Simulation summary

formula  case  method  remark  highest zone-center phonon [cm⁻¹]
L12 VPt3  -1.5% uniaxial deformation along [001]  DFT (r2SCAN)  without LO-TO splitting  193